At the r2SCAN on HSE06 geometries level, the oxygen–oxygen complex (O_N–O_N) in h-BN (at the measured lattice, charge +1, spin 1/2, about Cs symmetry) shows a net spin on all the B atoms of 0.79 electrons, a net spin on all the N atoms of 0.10 electrons and a net spin on all the O atoms of 0.10 electrons.